First-principles data

compound & symmetry & system & functional & ΔH$_{sol}$(Ta) [eV] & heat of solution of tantalum at its solubility limit [eV] & V(cell with one Ta solute) − V(pristine cell) [Å3] & Ta–vacancy binding energy [eV] \\
\hline
NiIr2 & Immm & dilute Ta solute & r²SCAN & -2.23 & 0.77 & 3.0 & -0.04 \\